Q: What does OFR2 give for the (100) surface of CoSn4 [P4/nbm] (12.4 Å film) (remark: doubtful: it includes the strain energy of another functional's geometry)?
A: The surface energy is 0.90 J/m².